Computed values

Within r2SCAN, ThIn in I41/amd (no spin) is found to have a density ρ of 9.49 g/cm^3, an E$_{coh}$ per atom of 4.56 eV per atom and a total density of states (TDOS) at E$_F$ of 0.964 per eV per atom.
Cs3TaTe4 in I-43m was studied in r2SCAN, where its density ρ equals 4.59 g/cm^3 and its ΔE vs. competing phases equals -75 meV atom⁻¹.